Computed values

| formula | symmetry | case | functional | remark | electron effective mass [m₀] |
|---|---|---|---|---|---|
| Pb$_6$SeS$_2$Br$_6$ | C2/m | - | DFT-LDA | - | 0.27 |
| Al6AsSb5 | C2 | - | HSE | doubtful | 0.26 |
| PbTi$_2$O$_5$ | Pmmn | - | WC | doubtful | 1.46 |
| PbAt$_2$ | P6$_3$mc | - | HSE | - | 0.22 |
| Ba₂AuN | #160 | - | PBEsol+D3(BJ) | - | 0.22 |
| WMoTe4 | Cmm2 | sheet, 1 layer | r2SCAN+rVV10 | - | 0.40 |
| WSSe | Pnma | - | r²SCAN | doubtful | 0.53 |
| Zr4TiSn3O16 | Pmm2 | - | r²SCAN | - | 0.77 |
| Mg$_2$Cd$_4$S$_4$TeSe | Cm | - | GGA-PBEsol | - | 0.14 |
| InAl$_2$Ga$_2$Sb$_5$ | Imm2 | - | r2SCAN+D4 | - | 0.05 |
| KPb$_2$C$_2$O$_6$F | P6$_3$/mmc | - | rVV10 | - | 0.57 |
| Ba$_2$SnO$_4$ (dibarium stannate) | Ama2 | - | r²SCAN | - | 0.43 |
| CdHg2Zn3Te6 | P31m | - | TASK | - | 0.11 |
| Y6SiC2I6 | C2/m | - | r2SCAN+D3(BJ) | doubtful | 0.50 |
| ordered Hg$_{0.5}$Zn$_{0.5}$S | Pna2$_1$ | - | r2SCAN+D4+SOC | - | 0.12 |
| Fe4Si7Ge | Imm2 | - | r²SCAN | doubtful | 7.67 |
| TlHCl$_2$ | P2$_1$/m | - | GGA-PBEsol | - | 0.52 |
| Y2BiSbO6 | R3 | - | rMGGAC | - | 0.65 |
| YAgS$_2$ | P$\bar{4}$2$_1$m | - | GGA-PBEsol | - | 0.46 |
| Li$_2$YLuS$_4$ | I$\bar{4}$m2 | - | DFT-LDA | - | 0.34 |
| W$_3$SeO$_{12}$ | R$\bar{3}$ | - | r²SCAN | doubtful | 0.61 |
| CsRbAgAuSSe | P1 | - | r²SCAN | - | 0.46 |
| Cs4CuAgAs2 | C2/m | - | GGA-PBEsol | - | 0.39 |
| Ba$_4$Mg$_4$SiGe$_3$ | Pm | - | r²SCAN | doubtful: the gap is so narrow that the bands may be inverted | 1.38 |